Calculated properties

When an In atom (bonded to 4 O; to 5 O without the defect; 2.75 Å from the defect) at an O vacancy holding one H (charge +1; as H on metal; the missing O was bonded to 2 In and 2 Ga; nearest metals Ga at 1.9 Å, In at 2.3 Å, Ga at 2.5 Å, In at 2.8 Å and Ga at 3.6 Å) in a-InGaZnO (In:Ga:Zn = 2:3:1) is calculated with HSE06 on r²SCAN geometries (remark: such values missed their lab check, which had only other elements; a learned potential made the glass), the ¹¹⁵In quadrupolar coupling constant C_Q is 217 MHz.